Simulation summary

monoclinic C₁₄H₁₄MnN₁₀ in P2₁/c
functional: r²SCAN+rVV10
largest spin moment within a sphere: 4.07 μB
mean spin splitting in the top 1 eV of filled states: 0.011 eV
mean spin splitting in the bottom 1 eV of empty states: 0.025 eV
best other order less best altermagnet: -0.2 meV per magnetic atom

triclinic Cs₂Li₂CoO₄ in P1̄
functional: r²SCAN+U
largest spin moment within a sphere: 2.95 μB

rhombohedral SrMn₂(PO₄)₂ in R3̄
functional: r²SCAN+U
largest spin moment within a sphere: 4.21 μB

monoclinic Mn₃RhAl₄ in P2/m
functional: r²SCAN
largest spin moment within a sphere: 3.11 μB

monoclinic TiTa₂Te₄ in C2/m
functional: r²SCAN
largest spin moment within a sphere: 1.21 μB

tetragonal CuPd₂F₆ in P4₂/mnm
functional: r²SCAN+U
largest spin moment within a sphere: 1.36 μB
mean spin splitting in the top 1 eV of filled states: 0.062 eV
mean spin splitting in the bottom 1 eV of empty states: 0.056 eV
best other order less best altermagnet: 8.0 meV per magnetic atom

RhPd2Pt9 in P4/mmm
functional: r²SCAN
largest spin moment within a sphere: 1.09 μB

rhombohedral K₂PbMnBr₆ in R3̄
functional: r²SCAN+U+rVV10
largest spin moment within a sphere: 4.55 μB

monoclinic Mn₂Ti₃S₈ in C2/m
functional: r²SCAN
largest spin moment within a sphere: 4.06 μB

orthorhombic TiTaO₄ in Cmm2
functional: r²SCAN+U
largest spin moment within a sphere: 0.68 μB

tetragonal CaFeAgP in P4/nmm
functional: r²SCAN
largest spin moment within a sphere: 2.40 μB

Fe3V2P6O24Te in P1
functional: r²SCAN+U
largest spin moment within a sphere: 4.01 μB

orthorhombic LuCoSi in Pnma
functional: r²SCAN
largest spin moment within a sphere: 0.84 μB
mean spin splitting in the top 1 eV of filled states: 0.040 eV
mean spin splitting in the bottom 1 eV of empty states: 0.052 eV
largest spin polarisation of a current: 14 %

monoclinic TlNpSe₂F in P2₁/m
functional: r²SCAN+rVV10
largest spin moment within a sphere: 2.56 μB

tetragonal MnRhCu₂ in P4/mmm
functional: r²SCAN
largest spin moment within a sphere: 3.89 μB

monoclinic FeSi (iron monosilicide) in C2/m
functional: r²SCAN
largest spin moment within a sphere: 1.65 μB